Within LAK on r2SCAN geometries, an O atom (neighbours Ga at 1.87 Å (which has 4 O), Ga at 1.87 Å (4 O), Ga at 1.88 Å (3 O); 2.98 Å from the defect) at an O vacancy (charge +1; the missing O was bonded to 3 Ga; nearest metals Ga at 1.9 Å, Ga at 2.2 Å, Ga at 2.3 Å, Ga at 3.3 Å and Ga at 3.4 Å) in am-Ga2O3 (remark: not checked against measurements; a learned potential made the glass; this form is never the stable one in HSE06) is found to have an isotropic ¹⁷O hyperfine coupling of -78.0 MHz, a principal ¹⁷O hyperfine value (smallest in size) of -67.0 MHz, a principal ¹⁷O hyperfine value (middle in size) of -67.0 MHz and a principal ¹⁷O hyperfine value (largest in size) of -100 MHz.